Simulation summary

FrRb$_2$NbTe$_4$ (#121) by PBEsol => directionally averaged hole effective mass (harmonic mean) 0.788 m_0
SrGeCl$_6$ (#166) by r²SCAN (remark: doubtful) => directionally averaged hole effective mass (harmonic mean) 2.308 m_0
InSc3N4 (R3m), +2.4% biaxial strain in the (0001) plane by r²SCAN => directionally averaged hole effective mass (harmonic mean) 0.667 m_0, strain energy per atom 13.52 meV per atom, avg. in-plane stress (+ = tension) 6.125 GPa
C2H8ClN5O (P-1), -4.5% uniaxial strain along [001] by r2SCAN+D3(BJ) (remark: doubtful) => directionally averaged hole effective mass (harmonic mean) 5.378 m_0
Sc$_2$BiSbO$_8$ (#65) by r²SCAN => directionally averaged hole effective mass (harmonic mean) 1.713 m_0, shear modulus (VRH average) 88.50 GPa, Young's modulus (Voigt–Reuss–Hill average) 228.0 GPa, Poisson's ratio (Hill) 0.288, v$_L$ (polycrystal) 6.975 km/s
Cd$_2$TiO$_4$ (#95), on the lattice of Zn2TiO4 by PBEsol => directionally averaged hole effective mass (harmonic mean) 1.145 m_0
C$_5$H$_3$BrN$_2$O$_2$ (#1), at 4 GPa by r2SCAN+D3(BJ) (remark: doubtful) => directionally averaged hole effective mass (harmonic mean) 2.027 m_0
Al2PAs (R-3m) by PBEsol => directionally averaged hole effective mass (harmonic mean) 0.239 m_0, shear modulus (VRH average) 38.27 GPa, Young's modulus (Voigt–Reuss–Hill average) 97.41 GPa, elastic constant C$_{11}$ 128.5 GPa, elastic constant C$_{12}$ 44.95 GPa
Mg$_2$MoO$_5$ (#63), at 15 GPa by TASK => directionally averaged hole effective mass (harmonic mean) 1.556 m_0
MgCu$_2$SiSSe$_3$ (#8), -0.8% biaxial strain in the (001) plane by SCAN+rVV10 => directionally averaged hole effective mass (harmonic mean) 0.518 m_0
Pb$_2$Zn$_3$Se$_5$ (#160), at 3 GPa by PBEsol => directionally averaged hole effective mass (harmonic mean) 0.428 m_0
ZnAl$_4$As$_4$Te (#160) by PBEsol => directionally averaged hole effective mass (harmonic mean) 0.281 m_0, shear modulus (VRH average) 35.67 GPa, Young's modulus (Voigt–Reuss–Hill average) 90.96 GPa, elastic constant C$_{11}$ 122.4 GPa, elastic constant C$_{12}$ 43.51 GPa
CuAl$_3$P$_2$Se$_2$ (#115) by PBEsol => directionally averaged hole effective mass (harmonic mean) 0.511 m_0, shear modulus (VRH average) 35.49 GPa, Young's modulus (Voigt–Reuss–Hill average) 92.61 GPa, elastic constant C$_{11}$ 136.6 GPa, elastic constant C$_{12}$ 38.16 GPa
YGaO3 (Pm-3m) by WC => directionally averaged hole effective mass (harmonic mean) 0.769 m_0
CaCu$_2$In$_2$S$_5$ (#1) by r²SCAN => directionally averaged hole effective mass (harmonic mean) 0.583 m_0
C$_4$Cl$_4$S$_3$ (#2), at 4.5 GPa by rVV10 => directionally averaged hole effective mass (harmonic mean) 3.323 m_0
SbGaS$_2$Se (#8) by r²SCAN (remark: doubtful) => directionally averaged hole effective mass (harmonic mean) 0.874 m_0
TiZr$_3$S$_4$Se$_4$ (#156) by r2SCAN+D3(BJ) => directionally averaged hole effective mass (harmonic mean) 0.297 m_0
ScOF (#59) by vdW-DF-cx (remark: doubtful) => directionally averaged hole effective mass (harmonic mean) 1.354 m_0
SrGe$_2$Te$_3$ (#164) by rVV10+SOC => directionally averaged hole effective mass (harmonic mean) 0.232 m_0, shear modulus (VRH average) 27.56 GPa, Young's modulus (Voigt–Reuss–Hill average) 67.67 GPa, elastic constant C$_{11}$ 74.25 GPa, elastic constant C$_{12}$ 16.88 GPa
LiCN (#62), +3.6% shear strain between [001] and [010] by HSE06 (remark: doubtful: two programs disagree under PBEsol) => directionally averaged hole effective mass (harmonic mean) 4.568 m_0
C$_5$FeS$_5$ (#15), at 4 GPa by LDA => directionally averaged hole effective mass (harmonic mean) 1.175 m_0
Mg6Te5Se (C2/m), -3.6% uniaxial strain along [010] by r²SCAN => directionally averaged hole effective mass (harmonic mean) 0.349 m_0, strain energy per atom 9.708 meV per atom, uniaxial stress (tension positive) -3.509 GPa
Al$_4$CO$_4$ (#36), -1% biaxial strain in the (001) plane by PBEsol (remark: doubtful) => directionally averaged hole effective mass (harmonic mean) 5.062 m_0